Calculated properties

With r2SCAN+U+rVV10, we obtain for Cu$_{2}$Si$_{2}$O$_{5}$ (#14) a bulk modulus B$_{0}$ of 30 GPa.
With the study of a defect in HSE06 (on r2SCAN's structures), we obtain for a F$_{\mathrm{O}}$ center in LaMoO$_{4}$Cl (#14) a dopant donor ionisation energy from the conduction-band edge calculated with HSE06 of 1.46 eV and a HSE06 ionization energy of the deepest defect level, measured from the nearer band edge of 1.46 eV.
Calculations on Ac$_{2}$AgS (#63) with r2SCAN+rVV10 yield a bulk modulus B$_{0}$ of 60 GPa.
With r2SCAN+U, we obtain for Ti$_{2}$Ta$_{2}$O$_{9}$ (#65) a density ρ of 6.04 g/cm^3 and an E$_{compound}$ − E$_{competing}$ phases of 16 meV per atom.
With DFT-r2SCAN, we obtain for Ca2HgGa (P21/m) a calculated VBM–CBM gap of 0.0 eV.
With DD-RSH-CAM with spin-orbit coupling, we obtain for Al$_{2}$GeTe (#122) a calculated minimum direct energy gap less the fundamental gap with the dielectric-dependent range-separated hybrid DD-RSH-CAM of 0.00 eV.
Calculations on the (10-1) surface of Zr2O3Se (P21) with DFT-r2SCAN yield a γ$_{surf}$ of 0.8 J/m².
Calculations on Sc$_{4}$CoNi$_{4}$Si (#83) with DFT-r2SCAN yield a shear modulus of elasticity of 44.6 GPa and a Young's modulus (Y) of 119 GPa.